Relaxed structures from a DFT study of these cases:
- a Ga dangling bond (backed by three N) with added SH near the interface of SiO2 on the polar faces of GaN
- a Ga dangling bond (backed by three N) near the interface of SiO2 on the polar faces of GaN

They can include metastable forms and reference structures, such as a clean host or a free molecule. Learned potentials proposed many of the starting structures, and made any amorphous part.

A periodic cell (Ga79H6N75O73SSi33, charge +1, net moment 1 μB), relaxed in r2SCAN:
267
Lattice="11.4786 0 0 -0.4415 11.4701 0 0.483 -0.349 25.1699" pbc="T T T"
N 2.291 8.89 0.439
N 8.452 7.247 0.511
N 4.588 11.156 0.595
N 9.373 4.226 0.704
N 6.242 4.926 0.747
N 3.216 5.779 0.719
N 0.108 6.521 0.72
N 5.405 8.055 0.684
N 10.703 9.605 0.826
N 7.715 10.392 0.834
N 1.881 0.504 0.856
N 10.308 1.23 0.908
N 7.19 1.968 0.892
N 1.005 3.514 0.852
N 4.105 2.77 0.968
Ga 10.245 7.777 1.246
Ga 4.066 9.391 1.203
Ga 3.716 0.927 1.334
Ga 8.007 5.477 1.262
Ga 1.872 7.103 1.258
Ga 7.191 8.59 1.319
Ga 1.02 10.132 1.317
Ga 6.753 0.154 1.368
Ga 8.969 2.473 1.427
Ga 2.758 4.043 1.435
Ga 11.114 4.781 1.359
Ga 4.991 6.247 1.367
Ga 0.557 1.75 1.495
Ga 5.877 3.23 1.521
Ga 9.446 10.93 1.483
N 1.894 7.088 3.249
N 10.245 7.82 3.244
N 4.088 9.36 3.213
N 6.751 0.165 3.337
N 3.679 0.936 3.326
N 11.142 4.767 3.325
N 8.056 5.54 3.26
N 4.982 6.3 3.316
N 7.186 8.579 3.279
N 1.016 10.111 3.285
N 0.58 1.727 3.421
N 8.945 2.482 3.384
N 5.869 3.235 3.439
N 2.765 4.024 3.375
N 9.412 10.888 3.412
Ga 1.912 0.423 3.943
Ga 3.213 5.818 3.945
Ga 0.115 6.569 3.891
Ga 8.502 7.304 3.931
Ga 5.41 8.094 3.912
Ga 2.349 8.856 3.916
Ga 10.733 9.583 3.937
Ga 4.545 11.121 3.941
Ga 10.281 1.214 4.004
Ga 7.19 1.941 4.005
Ga 4.086 2.724 3.989
Ga 0.998 3.522 3.992
Ga 9.369 4.281 3.957
Ga 6.313 5.041 3.974
Ga 7.63 10.36 3.96
N 1.9 0.426 5.905
N 1.005 3.512 5.938
N 9.371 4.28 5.918
N 6.307 5.043 5.932
N 3.231 5.811 5.907
N 0.125 6.57 5.874
N 8.504 7.317 5.905
N 5.426 8.092 5.895
N 2.357 8.861 5.889
N 10.738 9.6 5.903
N 7.632 10.366 5.925
N 4.551 11.126 5.914
N 10.283 1.206 5.953
N 7.181 1.954 5.951
N 4.09 2.738 5.951
Ga 3.665 0.932 6.518
Ga 0.585 1.71 6.525
Ga 8.947 2.486 6.543
Ga 2.769 4.036 6.54
Ga 11.143 4.786 6.512
Ga 1.896 7.079 6.5
Ga 10.268 7.829 6.531
Ga 1.021 10.118 6.526
Ga 9.406 10.874 6.533
Ga 6.754 0.169 6.568
Ga 5.874 3.256 6.553
Ga 8.057 5.546 6.585
Ga 4.994 6.317 6.563
Ga 7.187 8.592 6.558
Ga 4.117 9.353 6.565
N 6.76 0.176 8.533
N 3.664 0.94 8.476
N 0.604 1.708 8.491
N 8.945 2.477 8.481
N 5.875 3.264 8.516
N 2.761 4.051 8.512
N 11.14 4.773 8.464
N 5.008 6.317 8.546
N 1.91 7.082 8.451
N 10.261 7.837 8.506
N 7.195 8.6 8.533
N 1.03 10.124 8.505
N 9.422 10.877 8.491
N 8.043 5.539 8.56
N 4.13 9.355 8.553
Ga 4.098 2.735 9.037
Ga 0.147 6.556 9.041
Ga 1.922 0.435 9.115
Ga 10.286 1.213 9.067
Ga 0.975 3.508 9.075
Ga 9.382 4.245 9.136
Ga 3.235 5.85 9.133
Ga 2.341 8.838 9.13
Ga 10.747 9.623 9.129
Ga 4.545 11.173 9.144
Ga 7.193 1.974 9.15
Ga 8.49 7.319 9.174
Ga 5.466 8.077 9.215
Ga 7.667 10.382 9.172
Ga 6.285 5.021 9.252
N 10.316 1.224 10.978
N 4.042 2.757 10.962
N 0.164 6.558 10.955
N 1.942 0.355 11.131
N 7.173 1.977 11.1
N 0.972 3.498 11.095
N 9.39 4.21 11.062
N 3.236 5.834 11.119
N 2.38 8.805 11.083
N 10.794 9.578 11.133
N 7.726 10.401 11.114
N 4.519 11.203 11.131
N 8.491 7.314 11.186
N 5.48 8.09 11.248
Ga 2.753 4.048 11.348
N 6.256 4.999 11.279
Ga 10.303 7.779 11.44
Ga 4.128 9.388 11.498
Ga 0.553 1.665 11.63
Ga 6.796 0.192 11.737
Ga 8.965 2.432 11.738
Ga 11.123 4.819 11.658
Ga 9.504 10.926 11.719
Ga 5.797 3.157 11.757
Ga 8.084 5.47 11.793
Ga 1.863 7.046 11.835
Ga 1.081 10.025 11.839
Ga 3.739 1.073 11.863
Ga 7.256 8.675 11.927
Ga 4.958 6.311 11.984
O 5.016 2.139 13.207
H 1.693 7.017 13.34
O 10.653 -0.109 13.356
O 11.098 5.382 13.37
O 8.958 1.929 13.477
O 8.423 5.279 13.535
O 6.1 11.261 13.451
S 1.905 1.477 13.556
O 1.437 9.84 13.632
O 7.385 8.975 13.72
O 4.769 6.314 13.796
H 1.627 0.156 13.869
Si 9.816 5.362 14.34
Si 9.721 0.796 14.352
Si 6.951 10.353 14.479
Si 5.022 2.492 14.815
O 6.182 3.625 14.913
O 3.207 8.119 14.858
Si 2.347 9.486 14.937
O 3.414 10.714 14.987
O 8.236 11.209 15.012
Si 3.908 6.67 15.124
O 3.544 3.078 15.186
O 9.957 4.091 15.311
O 2.711 5.543 15.283
O 9.792 6.715 15.265
O 10.656 1.539 15.464
O 5.918 10.181 15.729
O 5.34 1.225 15.754
O 0.969 3.452 15.766
Si 2.468 4.069 15.922
O 7.493 5.765 16.033
Si 4.62 11.109 16.012
Si 10.891 3.036 16.07
Si 6.882 4.26 16.235
O 1.459 9.484 16.265
Si 8.661 6.864 16.413
O 4.769 6.734 16.529
O 8.268 8.438 16.605
O 7.91 3.175 16.834
O 10.476 9.904 16.899
O 5.673 4.421 17.309
O 2.74 4.121 17.483
Si 0.471 9.591 17.523
Si 8.995 9.596 17.5
O 4.112 10.843 17.514
O 10.393 3.067 17.629
O 8.039 10.883 17.739
Si 5.313 5.909 17.857
O 9.206 6.409 17.871
Si 8.838 3.079 18.169
O 0.506 8.186 18.344
O 0.951 10.808 18.5
O 6.667 6.401 18.655
Si 2.786 4.865 18.905
O 4.12 5.796 18.94
O 8.52 1.726 18.976
O 9.338 9.106 19.013
Si 4.812 -0.181 19.053
Si 7.956 0.218 19.064
O 8.423 4.321 19.139
O 1.487 5.803 19.111
Si 8.198 5.931 19.057
O 6.365 0.201 19.174
O 3.972 1.18 19.316
Si 0.999 7.269 19.592
O 2.852 3.653 19.947
Si 1.162 -0.155 20.037
O 3.953 10.045 20.021
O 1.623 1.374 20.313
Si 3.087 2.105 20.315
O 2.276 7.989 20.268
Si 9.419 10.038 20.348
O 8.086 10.943 20.393
O 10.638 11.1 20.374
O 8.627 6.601 20.458
O 11.263 7.037 20.659
Si 2.816 9.352 20.952
O 1.581 10.395 21.047
Si 9.808 7.319 21.302
O 9.58 8.914 21.481
O 3.913 2.229 21.697
O 5.338 0.077 22.315
O 3.223 8.956 22.481
Si 4.819 1.509 22.807
O 9.672 6.743 22.838
O 5.732 8.99 23.397
O 4.914 4.499 23.508
O 11.073 4.595 23.547
O 1.095 7.682 23.521
O 6.038 2.267 23.575
O 9.761 2.251 23.629
O 8.36 4.442 23.637
O 2.322 5.08 23.562
O 1.12 1.232 23.738
O 6.975 6.592 23.653
O 7.785 -0.217 23.798
O 4.276 6.942 23.8
Si 2.266 8.734 23.787
O 8.333 8.664 23.808
Ga 5.599 10.732 23.753
O 9.914 10.684 23.82
Ga 0.75 5.926 23.92
Si 8.531 7.077 23.934
O 1.62 10.234 23.883
O 3.703 1.048 23.966
Si 9.787 3.793 24.046
Ga 6.6 4.034 23.959
Ga 10.854 0.925 24.097
Si 3.773 5.417 24.087
Si 5.736 7.59 24.078
Si 8.445 10.198 24.228
Si 2.304 0.311 24.263
H 7.644 1.591 25.034
H 1.497 3.115 24.997
H 11.134 9.375 24.978
H 4.672 2.452 25.123

A periodic cell (Ga79H6N75O73SSi33, charge -1, net moment 1 μB), relaxed in r2SCAN:
267
Lattice="11.4786 0 0 -0.4415 11.4701 0 0.483 -0.349 25.1699" pbc="T T T"
N 2.292 8.874 0.421
N 8.452 7.23 0.495
N 4.591 11.134 0.58
N 9.373 4.208 0.68
N 6.244 4.906 0.723
N 3.218 5.759 0.694
N 0.108 6.503 0.697
N 5.406 8.036 0.664
N 1.881 0.487 0.838
N 1.004 3.497 0.831
N 10.702 9.586 0.808
N 7.716 10.375 0.817
N 10.309 1.212 0.887
N 7.19 1.949 0.872
N 4.106 2.75 0.944
Ga 1.872 7.084 1.248
Ga 10.246 7.76 1.243
Ga 4.067 9.37 1.203
Ga 3.717 0.908 1.328
Ga 8.008 5.459 1.257
Ga 7.192 8.572 1.315
Ga 1.019 10.114 1.311
Ga 6.755 0.136 1.366
Ga 8.969 2.456 1.417
Ga 2.759 4.023 1.421
Ga 11.114 4.764 1.35
Ga 4.993 6.227 1.355
Ga 0.557 1.732 1.485
Ga 5.878 3.211 1.508
Ga 9.447 10.911 1.476
N 8.052 5.521 3.241
N 1.894 7.067 3.222
N 10.243 7.8 3.226
N 4.089 9.336 3.197
N 6.752 0.144 3.321
N 3.681 0.912 3.302
N 11.139 4.749 3.304
N 4.984 6.278 3.291
N 7.186 8.559 3.263
N 1.017 10.089 3.265
N 0.58 1.704 3.399
N 8.946 2.462 3.361
N 5.871 3.216 3.417
N 2.766 4.003 3.351
N 9.412 10.868 3.393
Ga 1.914 0.4 3.939
Ga 3.214 5.799 3.936
Ga 0.116 6.552 3.889
Ga 8.502 7.285 3.932
Ga 5.411 8.069 3.915
Ga 2.347 8.831 3.915
Ga 10.733 9.564 3.937
Ga 4.545 11.098 3.941
Ga 10.281 1.194 4
Ga 7.19 1.922 4
Ga 4.088 2.7 3.981
Ga 0.997 3.501 3.982
Ga 9.365 4.261 3.95
Ga 6.309 5.022 3.976
Ga 7.631 10.338 3.962
N 1.903 0.398 5.88
N 10.281 1.186 5.931
N 7.182 1.934 5.931
N 4.094 2.709 5.923
N 0.999 3.49 5.91
N 9.36 4.261 5.894
N 6.3 5.025 5.92
N 3.231 5.793 5.876
N 0.127 6.558 5.852
N 8.503 7.296 5.892
N 5.428 8.061 5.879
N 2.355 8.831 5.867
N 10.739 9.58 5.885
N 7.634 10.341 5.91
N 4.553 11.1 5.893
Ga 3.664 0.904 6.528
Ga 0.59 1.681 6.525
Ga 8.947 2.464 6.543
Ga 2.773 4.017 6.517
Ga 11.135 4.773 6.494
Ga 1.903 7.052 6.518
Ga 10.268 7.813 6.537
Ga 1.026 10.091 6.536
Ga 9.409 10.854 6.536
Ga 6.755 0.147 6.568
Ga 5.872 3.235 6.555
Ga 8.049 5.528 6.591
Ga 4.982 6.293 6.59
Ga 7.181 8.568 6.571
Ga 4.115 9.323 6.563
N 2.766 4.025 8.445
N 11.12 4.773 8.417
N 6.771 0.155 8.511
N 3.67 0.906 8.464
N 0.61 1.676 8.461
N 8.944 2.459 8.469
N 5.875 3.245 8.502
N 1.92 7.041 8.454
N 10.255 7.825 8.497
N 7.183 8.577 8.528
N 4.131 9.317 8.508
N 1.039 10.09 8.483
N 9.43 10.86 8.478
N 8.03 5.524 8.553
N 4.984 6.287 8.557
Ga 4.081 2.722 9.021
Ga 0.98 3.503 9.018
Ga 0.148 6.542 9.042
Ga 10.298 1.2 9.072
Ga 9.378 4.231 9.127
Ga 10.762 9.611 9.137
Ga 4.554 11.108 9.14
Ga 1.924 0.393 9.153
Ga 7.188 1.955 9.155
Ga 3.216 5.776 9.198
Ga 8.481 7.303 9.186
Ga 2.362 8.81 9.164
Ga 7.675 10.361 9.168
Ga 6.27 5.003 9.271
Ga 5.438 8.059 9.263
N 4.038 2.746 10.921
N 0.92 3.531 10.92
N 10.325 1.218 10.972
N 9.367 4.203 11.046
N 0.149 6.56 10.95
N 1.954 0.375 11.14
N 7.175 1.969 11.101
N 2.38 8.778 11.068
N 10.804 9.59 11.132
N 7.741 10.386 11.102
N 4.559 11.145 11.076
N 3.206 5.724 11.174
N 8.498 7.299 11.196
N 5.481 8.041 11.23
N 6.245 4.971 11.296
Ga 10.309 7.794 11.439
Ga 3.747 1.001 11.634
Ga 0.585 1.69 11.622
Ga 2.676 3.911 11.579
Ga 11.118 4.807 11.602
Ga 6.787 0.163 11.693
Ga 8.974 2.419 11.74
Ga 9.523 10.932 11.732
Ga 5.763 3.125 11.758
Ga 8.072 5.45 11.803
Ga 1.873 7.037 11.828
Ga 1.123 10.037 11.85
Ga 7.226 8.657 11.903
Ga 4.111 9.349 11.88
Ga 4.925 6.293 11.992
O 4.907 2.178 13.229
O 11.09 5.314 13.345
H 1.696 6.964 13.335
O 10.689 -0.064 13.362
O 6.65 -0.053 13.456
O 9.029 1.995 13.505
S 1.552 2.604 13.45
O 8.426 5.22 13.55
O 1.398 9.745 13.627
O 7.401 9.043 13.687
O 4.732 6.323 13.827
H 2.159 1.586 14.087
Si 9.829 5.326 14.333
Si 9.769 0.836 14.368
Si 6.987 10.423 14.45
Si 4.993 2.492 14.836
O 6.144 3.64 14.946
Si 2.32 9.5 14.914
O 3.159 8.112 14.984
O 3.389 10.736 14.984
O 8.285 11.237 15.036
Si 3.877 6.671 15.158
O 9.783 6.71 15.233
O 3.549 3.036 15.35
O 10.004 4.128 15.393
O 2.704 5.521 15.351
O 10.671 1.567 15.527
O 5.929 10.203 15.681
O 5.367 1.22 15.753
Si 2.495 4.067 16.041
O 7.485 5.772 16.042
Si 4.62 11.108 15.974
O 0.977 3.492 16.096
Si 10.896 3.048 16.169
Si 6.863 4.271 16.251
O 1.445 9.549 16.268
Si 8.67 6.859 16.395
O 4.754 6.726 16.573
O 8.281 8.435 16.609
O 7.892 3.18 16.845
O 10.459 9.944 16.927
O 5.706 4.444 17.379
Si 0.467 9.625 17.515
Si 8.979 9.609 17.5
O 4.132 10.841 17.496
O 2.896 4.168 17.575
O 10.342 3.054 17.713
O 8.005 10.883 17.761
Si 5.321 5.935 17.896
O 9.216 6.401 17.86
Si 8.785 3.084 18.199
O 0.5 8.213 18.342
O 0.946 10.826 18.522
O 6.681 6.464 18.664
Si 4.785 -0.158 19.025
O 8.452 1.738 19.016
Si 2.84 4.911 18.981
O 4.175 5.841 19.046
Si 8.198 5.953 19.048
O 9.32 9.116 19.019
Si 7.923 0.219 19.083
O 1.521 5.837 19.127
O 6.335 0.205 19.212
O 8.371 4.338 19.158
O 3.944 1.212 19.276
Si 1 7.298 19.582
Si 1.147 -0.132 20.049
O 2.845 3.692 20.026
O 3.912 10.087 20.014
O 1.615 1.397 20.322
Si 3.083 2.124 20.311
O 2.262 8.027 20.275
Si 9.409 10.049 20.349
O 8.07 10.944 20.41
O 10.62 11.123 20.38
O 8.638 6.616 20.452
O 11.269 7.047 20.652
Si 2.798 9.387 20.959
O 1.559 10.424 21.075
Si 9.816 7.33 21.296
O 9.593 8.925 21.481
O 3.936 2.198 21.679
O 5.355 0.049 22.311
O 3.224 8.974 22.48
Si 4.83 1.479 22.795
O 9.68 6.741 22.828
O 5.741 8.968 23.374
O 4.919 4.485 23.483
O 11.071 4.583 23.521
O 2.326 5.064 23.536
O 1.109 7.661 23.496
O 6.04 2.248 23.561
O 9.773 2.236 23.599
O 8.361 4.417 23.605
O 6.981 6.577 23.636
O 1.123 1.214 23.715
O 7.788 -0.234 23.78
O 4.28 6.925 23.775
Si 2.266 8.722 23.783
O 8.334 8.652 23.791
Ga 5.601 10.706 23.758
O 9.914 10.671 23.8
O 3.703 1.018 23.941
Ga 6.602 4.017 23.948
Ga 0.754 5.908 23.908
Si 8.535 7.067 23.925
O 1.599 10.213 23.878
Si 9.789 3.777 24.026
Ga 10.857 0.909 24.087
Si 3.777 5.399 24.068
Si 5.739 7.572 24.064
Si 8.448 10.184 24.218
Si 2.302 0.29 24.25
H 7.643 1.567 25.016
H 1.495 3.096 24.977
H 11.134 9.357 24.961
H 4.673 2.43 25.1

A periodic cell (Ga79H6N75O73SSi33), relaxed in r2SCAN:
267
Lattice="11.4786 0 0 -0.4415 11.4701 0 0.483 -0.349 25.1699" pbc="T T T"
N 2.289 8.873 0.428
N 8.445 7.227 0.508
N 4.583 11.138 0.593
N 9.369 4.206 0.693
N 6.239 4.904 0.741
N 3.215 5.758 0.706
N 0.106 6.502 0.706
N 5.4 8.035 0.676
N 1.872 0.483 0.846
N 0.999 3.492 0.842
N 10.694 9.583 0.817
N 7.706 10.378 0.834
N 10.301 1.213 0.9
N 7.185 1.948 0.89
N 4.101 2.747 0.962
Ga 10.24 7.755 1.246
Ga 4.062 9.371 1.205
Ga 3.706 0.905 1.338
Ga 8.004 5.455 1.265
Ga 1.869 7.083 1.253
Ga 7.185 8.573 1.322
Ga 1.012 10.11 1.311
Ga 6.746 0.137 1.38
Ga 8.963 2.454 1.431
Ga 2.753 4.02 1.427
Ga 11.11 4.761 1.355
Ga 4.989 6.227 1.365
Ga 0.55 1.728 1.496
Ga 5.872 3.208 1.523
Ga 9.439 10.911 1.483
N 1.889 7.056 3.237
N 10.237 7.788 3.234
N 4.085 9.331 3.204
N 6.745 0.137 3.34
N 3.67 0.905 3.32
N 11.134 4.737 3.315
N 8.049 5.508 3.255
N 4.98 6.271 3.309
N 7.181 8.553 3.275
N 1.008 10.081 3.271
N 0.571 1.696 3.415
N 8.939 2.453 3.382
N 5.863 3.205 3.437
N 2.758 3.993 3.361
N 9.403 10.861 3.404
Ga 1.901 0.39 3.948
Ga 3.209 5.784 3.94
Ga 0.108 6.538 3.89
Ga 8.494 7.273 3.933
Ga 5.405 8.066 3.917
Ga 2.343 8.827 3.909
Ga 10.723 9.554 3.933
Ga 4.538 11.091 3.945
Ga 10.273 1.182 4.014
Ga 7.184 1.913 4.016
Ga 4.077 2.694 3.99
Ga 0.992 3.491 3.99
Ga 9.363 4.25 3.963
Ga 6.308 5.01 3.981
Ga 7.626 10.331 3.973
N 1.886 0.381 5.898
N 4.08 2.699 5.942
N 0.998 3.474 5.925
N 9.361 4.241 5.917
N 6.302 5.005 5.931
N 3.23 5.766 5.892
N 0.118 6.53 5.863
N 8.493 7.277 5.897
N 5.423 8.058 5.891
N 2.354 8.824 5.867
N 10.722 9.56 5.882
N 7.629 10.331 5.931
N 4.546 11.089 5.904
N 10.273 1.165 5.955
N 7.175 1.918 5.956
Ga 3.652 0.89 6.521
Ga 0.577 1.673 6.537
Ga 2.758 3.994 6.546
Ga 11.136 4.742 6.514
Ga 1.899 7.041 6.481
Ga 10.257 7.794 6.528
Ga 1.002 10.065 6.525
Ga 6.745 0.13 6.581
Ga 8.943 2.445 6.562
Ga 5.86 3.217 6.561
Ga 8.051 5.51 6.599
Ga 4.989 6.282 6.564
Ga 7.185 8.553 6.574
Ga 4.11 9.319 6.566
Ga 9.407 10.832 6.559
N 1.925 7.034 8.413
N 6.748 0.132 8.539
N 3.645 0.888 8.456
N 0.595 1.669 8.481
N 8.943 2.431 8.498
N 5.854 3.218 8.515
N 2.746 4.003 8.512
N 11.127 4.721 8.457
N 5.005 6.281 8.537
N 10.248 7.785 8.48
N 7.199 8.557 8.541
N 4.128 9.318 8.544
N 0.997 10.039 8.472
N 9.429 10.823 8.515
N 8.034 5.498 8.568
Ga 4.073 2.672 9.048
Ga 0.151 6.522 8.991
Ga 1.891 0.348 9.114
Ga 10.298 1.164 9.102
Ga 0.959 3.458 9.1
Ga 9.37 4.206 9.149
Ga 3.232 5.803 9.124
Ga 2.332 8.792 9.11
Ga 7.179 1.932 9.155
Ga 8.504 7.28 9.212
Ga 5.465 8.041 9.219
Ga 10.735 9.533 9.191
Ga 7.666 10.344 9.19
Ga 4.523 11.139 9.158
Ga 6.27 4.977 9.252
N 0.227 6.52 10.858
N 1.887 0.282 11.02
N 10.337 1.182 11.008
N 4.007 2.689 10.968
N 7.161 1.945 11.093
N 0.946 3.482 11.139
N 9.374 4.186 11.094
N 3.259 5.785 11.104
N 2.383 8.758 11.056
N 7.716 10.377 11.127
N 4.477 11.182 11.148
N 8.497 7.266 11.197
N 5.483 8.063 11.249
N 10.767 9.452 11.206
N 6.225 4.95 11.263
Ga 2.744 4.006 11.353
Ga 4.116 9.358 11.491
Ga 11.111 4.85 11.599
Ga 6.761 0.166 11.733
Ga 0.605 1.586 11.718
Ga 8.965 2.379 11.724
Ga 10.342 7.592 11.662
Ga 9.519 10.871 11.747
Ga 5.763 3.104 11.761
Ga 8.033 5.438 11.794
Ga 1.884 7.007 11.782
Ga 1.075 9.999 11.8
Ga 3.559 1.008 11.852
Ga 7.272 8.642 11.93
Ga 4.959 6.281 11.98
O 10.667 6.029 13.07
O 5.037 2.217 13.251
H 1.706 6.919 13.292
O 10.639 -0.087 13.387
O 8.909 1.943 13.478
O 6.109 11.273 13.46
S 1.927 1.561 13.63
O 8.212 5.333 13.586
O 1.491 9.798 13.586
O 7.409 8.989 13.727
O 4.774 6.349 13.799
H 1.623 0.257 13.852
Si 9.64 5.582 14.27
Si 9.7 0.837 14.356
Si 6.965 10.369 14.481
Si 5.048 2.552 14.841
O 3.221 8.157 14.877
Si 2.359 9.527 14.918
O 6.17 3.723 14.95
O 10.165 4.247 14.994
O 3.424 10.754 15.011
O 8.237 11.237 15.038
Si 3.916 6.711 15.124
O 3.613 3.146 15.309
O 2.718 5.593 15.298
O 9.672 6.842 15.294
O 10.599 1.66 15.452
O 5.928 10.198 15.732
O 5.394 1.266 15.757
O 1.006 3.53 15.771
Si 10.911 3.178 15.954
Si 2.501 4.124 15.957
Si 4.647 11.154 16.005
O 7.417 5.896 16.084
O 1.449 9.537 16.244
Si 6.845 4.371 16.253
O 4.763 6.775 16.547
Si 8.573 6.997 16.461
O 8.204 8.569 16.653
O 7.955 3.33 16.775
O 10.47 9.972 16.901
O 5.685 4.485 17.385
O 10.391 3.317 17.505
O 2.711 4.218 17.53
Si 0.472 9.641 17.505
Si 8.988 9.712 17.513
O 4.172 10.903 17.527
O 8.054 11.011 17.746
Si 5.296 5.982 17.892
O 9.167 6.54 17.897
Si 8.869 3.228 18.112
O 0.492 8.226 18.316
O 0.955 10.838 18.511
O 6.639 6.499 18.7
O 8.588 1.86 18.912
Si 2.779 4.945 18.951
O 4.104 5.889 18.979
O 9.332 9.222 19.029
Si 4.858 -0.1 19.055
Si 7.992 0.365 19.06
O 8.422 4.425 19.125
Si 8.173 6.032 19.08
O 6.4 0.347 19.196
O 1.478 5.872 19.193
O 3.982 1.241 19.313
Si 0.988 7.359 19.597
Si 1.194 -0.086 20.038
O 2.889 3.727 19.988
O 4.017 10.114 20.026
O 2.262 8.115 20.237
O 1.62 1.461 20.269
Si 3.098 2.166 20.313
Si 9.425 10.138 20.37
O 8.133 11.106 20.396
O 10.687 11.145 20.426
O 8.61 6.683 20.484
O 11.247 7.164 20.664
Si 2.859 9.44 20.949
O 1.667 10.531 21.06
Si 9.792 7.409 21.319
O 9.526 8.999 21.499
O 3.911 2.235 21.706
O 5.341 0.073 22.319
O 3.236 8.982 22.47
Si 4.812 1.501 22.81
O 9.679 6.785 22.838
O 5.725 8.98 23.394
O 4.922 4.502 23.488
O 11.059 4.598 23.53
O 1.123 7.657 23.491
O 9.764 2.243 23.609
O 6.028 2.259 23.581
O 8.359 4.436 23.623
O 2.323 5.056 23.55
O 6.97 6.581 23.643
O 1.111 1.21 23.724
O 7.778 -0.227 23.792
O 4.266 6.934 23.788
Si 2.278 8.722 23.774
O 8.309 8.654 23.82
Ga 5.59 10.721 23.762
O 9.902 10.672 23.82
Ga 0.755 5.911 23.914
Si 8.524 7.069 23.937
O 1.607 10.212 23.876
O 3.692 1.03 23.957
Si 9.784 3.783 24.037
Ga 6.599 4.026 23.961
Ga 10.845 0.912 24.096
Si 3.772 5.403 24.077
Si 5.729 7.578 24.073
Si 8.434 10.188 24.233
Si 2.294 0.29 24.256
H 7.637 1.567 25.034
H 1.491 3.088 24.988
H 11.123 9.355 24.97
H 4.676 2.424 25.118
